DFT results

The reaction SiCl2(g) + H* → SiHCl2* (insertion in a surface bond) at a surface Si atom on hydrogen-covered silicon (001)-2×1 surface with a single subsurface germanium atom immediately under the reacting site (2.36 nm² slab cell) was studied in transition-state theory on ωB97M-V//r²SCAN+rVV10 (remark: not checked against measurements), where its log10 of the rate of crossing the barrier in s⁻¹ (from the gas at 1 Torr, per free site, 400 °C) equals -1.2, its log10 of the rate of crossing the barrier in s⁻¹ (from the gas at 1 Torr, per free site, 600 °C) equals -0.6, its log10 of the rate of crossing the barrier in s⁻¹ (from the gas at 1 Torr, per free site, 800 °C) equals -0.1, its log10 of the rate of crossing the barrier in s⁻¹ (from the gas at 1 Torr, per free site, 1000 °C) equals 0.2, its log10 of the rate constant of crossing the barrier in s⁻¹ (from the adsorbed state, 400 °C) equals 6.2 and its log10 of the rate constant of crossing the barrier in s⁻¹ (from the adsorbed state, 600 °C) equals 7.6.

Within r²SCAN+rVV10, the etch step (*Si)3SiBr + Br(g) → (*Si)2SiBr2 + *Si• (Br• breaking the Si-Si back bond) on Si(111) with a full layer of H, one on each top Si atom (lateral cell area of 1.15 nm²) (remark: this method missed its lab check on barriers; a barrierless path may exist; its electronic state is in doubt; semilocal DFT tends to lower or remove radicals' barriers; the etchant has already bound at the start; the saddle may be that of another motion) is found to have an activation barrier (from the start of the path) of 0.57 eV and an overall barrier (largest rise from any state to a later one) of 0.57 eV.

Within ωB97M-V//ωB97X-D3(BJ), the dissociation of TaCl₃⁻ into TaCl₂⁻ and Cl in the gas phase (remark: not checked against measurements; a ground state's spin is unsure) is found to have a dissociation energy at 0 K of 4.53 eV.

Si migration by the vacancy mechanism in Ti3SiC2 (space group P63/mmc) (self-diffusion) was studied in r2SCAN (remark: not checked against measurements; activation energies built on it missed their lab check), where its migration barrier (within the (001) plane) equals 0.63 eV.

Within ωB97M-V//ωB97X-D3(BJ), gaseous SnCl3(NCO) (name: trichloro(isocyanato)tin) is found to have a N 2p share of the orbital emptied by vertical ionization of 56 %, a O 2p share of the orbital emptied by vertical ionization of 33 %, a Cl 3p share of the orbital emptied by vertical ionization of 7 % and a root-mean-square radius of the orbital emptied by vertical ionization of 1.7 Å.

Within RPBE//r²SCAN+rVV10, the reaction Me* + H* → CH4 (ligand's removal by adsorbed hydrogen; following CH4 → Me* + H*) on adsorbate-free Rh(111) (0.99 nm² slab cell) (remark: not checked against measurements; its electronic state is in doubt; r2SCAN+rVV10's magnetism here may be an artefact; the reference surface isn't in its lowest form) is found to have a reaction energy (to the separated products) of -0.67 eV, a reaction energy (to the adsorbed products, before desorption) of -0.48 eV and a desorption energy of the gaseous product of -0.19 eV.

The nearest metal to an H on metal at an O vacancy holding two H (charge 0) in a-InGaZnO (In:Ga:Zn = 4:1:1) was studied in HSE06 ΔSCF on r²SCAN geometries (remark: not checked against measurements; a learned potential made the glass; most sites include a lasting rearrangement of the glass), where its core-level In 3d binding-energy shift (relative to its element's mean in the defect-free film, mean over 5 sites where that is In) equals -0.01 eV, its core-level In 3d binding-energy shift (relative to its element's mean in the defect-free film, lowest of 5 sites where that is In) equals -0.58 eV, its core-level In 3d binding-energy shift (relative to its element's mean in the defect-free film, highest of 5 sites where that is In) equals 0.34 eV and its scatter (1σ) of the core-level In 3d binding-energy shift (over 5 sites where that is In) equals 0.35 eV.

the C-decorated interface (11.5 C/nm²) between the Al and Al₂ terminations of θ-CuAl₂(110) (bottom-to-top order, close-packed directions parallel) was studied in LAK + Landauer transport (remark: the same calculation in r2SCAN missed its lab check on sharp joins of pure metals; an idealized interface; may not be converged; a lower structure may exist), where its specific resistance equals 3.14 fΩ m², its mean electron reflection probability equals 73.4 % and its Landauer conductance per area equals 0.2340 ×10¹⁵ S/m².

An In atom (with a share of the trapped electrons; neighbours O at 2.15, 2.23, 2.31, 2.31 and 2.34 Å; nearest metal In at 2.81 Å; 2.98 Å from the defect) at interstitial H (charge -1; as a hydroxyl; nearest metals Zn at 2.2 Å, Zn at 2.3 Å, Ga at 2.4 Å, In at 2.7 Å and In at 3.0 Å) in amorphous InGaZnO4 was studied in r²SCAN ΔSCF (remark: not checked against measurements; a learned potential made the glass; it may ionize in a larger cell; metals trap two of the electrons, and in HSE06 such forms are almost never as stable as charge +1; includes a lasting rearrangement of the glass; without the cell's charged background, about 0.2 eV higher per unit of positive charge), where its core-level In 3d binding-energy shift (relative to its element's mean in the defect-free film) equals -0.64 eV.

Within rev-vdW-DF2 on r²SCAN+rVV10 geometries, one Cu atom on free-standing monolayer h-BN with a four-atom hole (one B and its three neighbours) (remark: the same calculation in r2SCAN+rVV10 missed its lab check) is found to have a binding energy (at its deepest site, against the free atom, positive if bound) of 1.53 eV and an energy relative to an adatom on the pristine sheet (at its deepest site) of -1.18 eV.

Within rev-vdW-DF2, Ti(CH₃CH(CH₂)CH₃)(CH₃)Cl₂* → Ti(CH₃)Cl₂* + CH₃CH(CH₂)CH₃* on the Al-terminated Al₃Ti(110) surface (remark: this method missed its lab check) is found to have an activation barrier from the adsorbed reactant of 0.53 eV.

Cobalt at an interstitial site (Coᵢ) in Ti₂AlN (space group P6₃/mmc) was studied in r2SCAN, where its Bader charge of Co equals -3.06 e, its magnetic moment of Co equals 0.69 μB, its relaxation volume equals 8.2 Å³, its shortest Co-Al distance equals 2.18 Å and its shortest Co-Ti distance equals 2.58 Å.